Formula; Symmetry; Functional; E_form [eV atom⁻¹]
InGa₂BAs₄; P3m1; DFT-PBE; -0.02